Computed values

[PET-OMAD-S (machine-learned potential)] Si5Ge3 (space group P-43m): formation energy from the elements = 0.01 eV/atom
[RPBE] AlGaIn₂S₆ (space group R3): reciprocal of the direction-averaged inverse hole effective mass = 0.709 m_0
[LDA] Mo₂Ni₉Ti (space group R3m), -0.5% [0001] uniaxial strain: D(E) averaged from about 0.4 eV below to about 0.4 eV above EF = 0.894 states/eV per atom
[vdW-DF-cx] Cu₂LiLu (space group Fm3̄m), keeping the LuCu₂In lattice: lowest optical-branch frequency at the BZ center (negative for an imaginary mode) = 86.13 cm^-1
[PBE] W3O8 (space group Cmmm), +1.5% biaxial strain in the (001) plane, other dimensions held (remark: doubtful): D(E) averaged from about 0.4 eV below to about 0.4 eV above EF = 0.338 states/eV per atom
[rev-vdW-DF2] Se₃TaTeW (space group P3m1): D(E) averaged from about 0.2 eV below to about 0.2 eV above EF = 0.477 states/eV per atom
[r²SCAN] HgS₄V₂ (space group Fd3̄m): D(E) averaged from about 0.4 eV below to about 0.4 eV above EF = 0.656 states/eV per atom, spin polarization ratio near the Fermi energy = 98.77 %, highest spin moment of any atom = 1.905 μ_B
[PBEsol] GeHfO₈Si₂ (space group Pm): calculated direct band gap = 1.912 eV